Calculated properties

Crystal & Space group & Method & Remark & ΔHf [eV atom⁻¹] \\
\hline
Co2NiGe2 & P4/mbm, No. 127 & r²SCAN & - & 0.02 \\
TiCu2Se2Te & Imm2, No. 44 & DFT-LDA & doubtful: it includes the strain energy of another functional's geometry & -0.40 \\